Computed values

* TiK2Br6 (space group P21/c): GGA-PBE density 3.22 g/cm^3, energy relative to competing phases 0 meV atom⁻¹, cohesive energy E_c 3.18 eV atom⁻¹
* NiMnS2 (space group R-3m): HSE V/N 16 A^3/atom
* Bi3O3(BO3) (space group R-3): r²SCAN calculated direct gap E_g^dir 3.39 eV
* LaSBr (space group P21/c): r²SCAN total magnetic moment per atom 0.0 μB/atom
* MgCsAs (space group P213): r2SCAN+rVV10 total magnetic moment per atom 0.0 μB/atom
* HfTlKO3 (space group P21/m): HSE enthalpy of formation -2.3 eV atom⁻¹
* Rb4CO2(C2O4)2 (space group P2/m), gap: HSE06, wavelength: 589, thickness: 500: r2SCAN with independent particles and HSE06's gap, at 589 nm refractive index n at 589 nm (below the direct band gap) 1.56, birefringence Δn at 589 nm for a photon energy below the direct gap 0.264
* FeMnO3 (space group C2): PBE+U maximum on-site magnetic moment 3.80 Bohr magnetons, net magnetization 0.00 T, E(lowest non-FM order) − E(FM) -125 meV per magnetic atom
* Co3Fe2Th (space group Cmmm): r²SCAN V/N 15 A^3/atom
* AlRbF4 (space group Cmcm): r2SCAN+rVV10 enthalpy of formation -3.7 eV atom⁻¹
* Pb2Mg2LaK (space group P4/nmm): r²SCAN calculated VBM–CBM gap 0.0 eV
* CuOs4Zr5 (space group P4/nmm): r²SCAN enthalpy of formation -0.5 eV atom⁻¹